HSE06 run on Cs2Ga2As2O [C2/m, #12], shear strain of +4.5% between the [100] and [010] directions finished: mean NN distance = 2.434 Å, minimum first-shell coordination distance d_min of Ga = 1.872 Å, distance from Ga to its farthest first-shell neighbor = 1.872 Å